First-principles data

| Compound | Symmetry | Theory | Formation energy [eV atom⁻¹] |
|---|---|---|---|
| Hf4NiGe | I422 | PET-OMat-S (machine-learned potential) | -0.45 |